Simulation summary

compound  symmetry  case  theory  remark  result
B8 AlP  -  -  DFT (r2SCAN)  -  lattice constant a 3.594 Å; cell length c 5.698 Å
CuAgTlAlS4  No. 82  -  DFT (PBEsol)  -  C44 31.08 GPa; frequency of the highest optical mode at Γ in the computed cell 417.1 cm-1; ΔH_mix relative to Ag2TlAlS4 (I-4) and Cu2TlAlS4 (I-4) -4.121 meV per atom; Hill-averaged Poisson ratio 0.356; longitudinal sound velocity v_l (polycrystalline) 4.392 km s⁻¹; aggregate shear-wave velocity V_S 2.078 km s⁻¹
Ni9ZnGa2  No. 123  neutral vacant Ni site (site 3 of 4), relative to the pure elements, supercell of 48 atoms  DFT (PBEsol)  -  defect formation enthalpy ΔH_f 1.40 eV
delafossite PtCoO2  -  substitutional Mo impurity at the Co site, site fraction 1/7  r2SCAN+rVV10  doubtful: it includes the strain energy of another functional's geometry  substitutional energy 0.54 eV